Calculated properties

Formula, System, Functional, Remark, Result
C_O with added H near the a-Al2O3/a-InGa3Zn2O8 interface, 1.0 Å into the amorphous InGa3Zn2O8 from interface 1, TASK, one site in one model; a metastable level in HSE06; the passivant doesn't stay bonded at the defect; includes a wider rearrangement of the stack; the same calculation in HSE06 missed its lab check, transition level above valence band of amorphous InGa3Zn2O8 (+1/0) 1.17 eV
N on O's site near the interface of amorphous HfO2 on amorphous InGa3Zn2O8, "1.9 Å into the amorphous HfO2 from interface 1, at a site bonded to 3 Hf + 1 Zn", HSE, one site in one model; a metastable level; includes a wider rearrangement of the stack; this method missed its lab check, transition level above valence band of amorphous InGa3Zn2O8 (+2/+1) 2.17 eV; transition level below conduction band of amorphous InGa3Zn2O8 (+2/+1) 0.69 eV; transition level above valence band of amorphous HfO2 (+2/+1) 1.62 eV; transition level below conduction band of amorphous HfO2 (+2/+1) 3.93 eV